PBEsol on HSE06 geometries predicts that V$_{Zn}$-Ag$_{Zn}$ in wurtzite ZnO [P6$_3$mc] (charge -2, spin 1/2, about Cs symmetry, nucleus: Zn with 4 O at 1.89 to 1.99 Å, 3.19 Å from the atom with the most spin, mean of 2 alike) has an eQV_zz/h (⁶⁷Zn) of -11.9 MHz and a spin density integrated over the atom's Voronoi cell of 0.007 electrons.

HSE gives Zn$_{Ga}$-Zn$_{Ga}$ in wurtzite GaN [P6$_3$mc] (charge -1, spin 1/2, about Cs symmetry, nucleus: Zn with 4 N at 1.99 to 2.06 Å, part of the defect, 2.06 Å from the atom with the most spin, mean of 2 alike) an eQV_zz/h (⁶⁷Zn) of 24.7 MHz, a quadrupolar asymmetry parameter η$_Q$ of 0.52, a spin density integrated over the atom's Voronoi cell of 0.036 electrons, a s contribution to the site's PAW-sphere spin magnetisation of -0.008 electrons, a l = 1 component of the spin population in the atom's PAW sphere of 0.013 electrons and a N$_d$↑ − N$_d$↓ in the atom's PAW sphere of 0.035 electrons.

DD-PBE0 on HSE06 geometries predicts that Zn$_{Al}$-Hf$_{Al}$ in sapphire (Al$_2$O$_3$) (charge -1, spin 1/2, about C1 symmetry, nucleus: Zn with 6 O at 1.91 to 2.25 Å, part of the defect, 2.82 Å from the atom with the most spin) has an eQV_zz/h (⁶⁷Zn) of 17.9 MHz and a spin density integrated over the atom's Voronoi cell of 0.007 electrons.